At the DFT (r2SCAN) level, Ru6Cu3Sb8 [P-3m1] shows a mean Bader basin volume V_Bader of Ru of 17.2 Å³, a mean Bader basin volume V_Bader of Cu of 12.8 Å³ and a mean Bader basin volume V_Bader of Sb of 22.0 Å³. At the DFT (r2SCAN) level, Sr3Pt4As4 [Immm] shows a mean Bader basin volume V_Bader of Sr of 18.6 Å³, a mean Bader basin volume V_Bader of Pt of 25.8 Å³ and a mean Bader basin volume V_Bader of As of 21.7 Å³. At the DFT (r2SCAN) level, Sr2Ag4Zn [P21/m] shows a mean Bader basin volume V_Bader of Sr of 20.3 Å³, a mean Bader basin volume V_Bader of Ag of 26.9 Å³ and a mean Bader basin volume V_Bader of Zn of 22.8 Å³. At the DFT (r2SCAN) level, Ni2GaAl4 [R-3m] shows a mean Bader basin volume V_Bader of Ni of 26.4 Å³, a mean Bader basin volume V_Bader of Ga of 21.4 Å³ and a mean Bader basin volume V_Bader of Al of 8.8 Å³. At the r2SCAN+rVV10 level, MgGaTe3 [P21/m] shows a mean Bader basin volume V_Bader of Mg of 7.1 Å³, a mean Bader basin volume V_Bader of Ga of 18.0 Å³ and a mean Bader basin volume V_Bader of Te of 44.3 Å³. According to DFT (r2SCAN), Li2BaHfS4 [I-42m] has a mean Bader basin volume V_Bader of Li of 4.1 Å³, a mean Bader basin volume V_Bader of Ba of 26.9 Å³, a mean Bader basin volume V_Bader of Hf of 14.3 Å³ and a mean Bader basin volume V_Bader of S of 35.7 Å³. According to r2SCAN+rVV10, Nb2F13 [P-1] has a mean Bader basin volume V_Bader of Nb of 8.8 Å³ and a mean Bader basin volume V_Bader of F of 14.1 Å³. According to DFT (r2SCAN), Na3Al(SO4)3 [R-3] has a mean Bader basin volume V_Bader of Na of 9.0 Å³, a mean Bader basin volume V_Bader of Al of 3.2 Å³, a mean Bader basin volume V_Bader of S of 3.4 Å³ and a mean Bader basin volume V_Bader of O of 15.6 Å³.